Simulation summary

rhombohedral Cu3AgPt (No. 160) by PBE → E_f 0.01 eV per atom
SnSSe (P63mc), neutral S interstitial, under +1.6% of biaxial strain in the (0001) plane (on the ordered crystal's own axes), 24-atom cell, from the pure elements by LDA (remark: doubtful: it includes the strain energy of another functional's geometry) → formation enthalpy 0.55 eV
orthorhombic NbAlO4(010) slab (No. 60), 5.6 Å slab by r2SCAN → E_vac − E_VBM 7.76 eV
GaBAs2 (R3m) by HSE06@PBE → calculated minimum vertical band gap 0.841 eV
MoTaN2, film, in (10-10) orientation,, roughly 7 angstroms thick by PW91 → vacuum work function 4.41 eV
cubic BiNaF6 (No. 225), neutral native Bi interstitial, relative to the pure elements, supercell of 32 atoms by MACE-MPA-0 (machine-learned potential) → formation enthalpy -4.76 eV
monoclinic Ni3Co5Fe8 (No. 10), Ga dopant on a Co site (next to 1 Co, 8 Fe and 3 Ni), 1 out of 10 by PBEsol → electronic density of states near the Fermi level (within about 0.4 eV) 1.103 states/eV per atom, spin polarization around the Fermi energy -19.49 %, total spin moment per cell 54.82 μ_B, largest atomic spin magnetic moment 2.434 μ_B
tetragonal Th2SiGeO8 (No. 119) by PBEsol → cell volume per atom 13.8 Å³/atom
CuAl3 (C2/m), (010) surface, 6.9 Å film by r2SCAN (remark: doubtful) → electronic density of states near the Fermi level (within about 0.2 eV) 0.381 states/eV per atom
As4P3Br3, neutral vacancy on the P sublattice (site 2 of 3) in a sheet, 30 atoms per supercell by LDA → total spin moment per cell 0.958 μ_B, largest atomic spin magnetic moment 0.237 μ_B
tetragonal AlGaTeO6 (No. 113) by PBE → minimum optical phonon frequency ω_min at the Γ point (imaginary modes negative) 126.3 cm^-1
Ta2NbVO10 (Pm) by HSEsol (remark: doubtful: it includes the strain energy of another functional's geometry) → mixing enthalpy with respect to Pm Ta3NbO10 and Pm NbV3O10 13.78 meV/atom
rhombohedral ZnSnSe2 (No. 160), 2D form, 3-layer-thick film by revPBE+D3(BJ) (remark: doubtful) → vacuum work function 3.84 eV
orthorhombic InSb(010) slab (No. 59), 6.1 Å slab by PBE → vacuum work function 4.85 eV; vs measured: InSb (zinc blende, F-43m): work function = 4.77 eV
In5GaSe6 (Cm) by HSE06@PBE → calculated energy gap 1.05 eV
trigonal Cd3S2Se(11-20) slab (No. 156), 4.3 Å slab by PBEsol (remark: doubtful: it includes the strain energy of another functional's geometry) → surface energy per unit area 0.40 J m⁻²
InAs, film, in (10-10) orientation,, about 8 Å thick, with antimony in place of the outermost arsenic by MS2 → E_vac − E_VBM 4.37 eV
tetragonal CaBaF2Cl2 (No. 99), O dopant on a F site, 1 out of 8 by LDA → lattice constant a 4.062 Å, unit-cell parameter c 6.847 Å, ⟨d⟩ from the doped site to its 10 NNs 2.719 Å, relative change in volume per atom 0.092 %
NbMoS4 (P-6m2), neutral S vacancy (next to 3 Nb), 24-atom cell by optB88-vdW → electronic density of states near the Fermi level (within about 0.4 eV) 0.283 states/eV per atom
HfZr2VSe8 (C2/m), sheet, 2 layers by LDA → vacuum work function 5.69 eV
trigonal InScN2(11-20) slab (No. 156), 3.6 Å slab by r2SCAN → E_vac − E_VBM 4.61 eV
SiGe7 (Pmm2) by PBE → lattice constant a 4.059 Å, unit cell dimension b 8.123 Å, unit-cell parameter c 5.705 Å
chalcopyrite BeSiN2 by PBE+D3(BJ) → calculated maximum bandgap in the neighbourhood of the Fermi energy 3.620 eV, calculated energy separation between the highest filled and lowest empty states 3.620 eV
monoclinic AlGa3As3N (No. 6) by PET-OMAD-S (machine-learned potential) → E_f -0.29 eV per atom